Task: estimate the r2SCAN+U result for Co2FeO4 (Imma) (remark: without scattering by spins).
Answer: lattice thermal conductivity along the a axis at 300 K from the Boltzmann transport equation with r2SCAN+U 32.56 W/mK, κ_lat,b (300 K, BTE, r²SCAN+U) 31.46 W/mK, r²SCAN+U Boltzmann transport lattice thermal conductivity κ_lat along [001] at 300 K 31.10 W/mK, maximum directional κL at 300 K from the r2SCAN+U phonon Boltzmann transport equation 32.56 W/mK and orientation-averaged κph at 300 K with all elements monoisotopic (Boltzmann transport, r2SCAN with a Hubbard U correction) 31.77 W/mK

Task: estimate the r2SCAN+U result for MgV4O10 (P-1) (remark: without scattering by spins).
Answer: lattice thermal conductivity along the a axis at 300 K from the Boltzmann transport equation with r2SCAN+U 7.69 W/mK, κ_lat,b (300 K, BTE, r²SCAN+U) 9.50 W/mK, r²SCAN+U Boltzmann transport lattice thermal conductivity κ_lat along [001] at 300 K 9.49 W/mK, maximum directional κL at 300 K from the r2SCAN+U phonon Boltzmann transport equation 10.61 W/mK and orientation-averaged κph at 300 K with all elements monoisotopic (Boltzmann transport, r2SCAN with a Hubbard U correction) 9.03 W/mK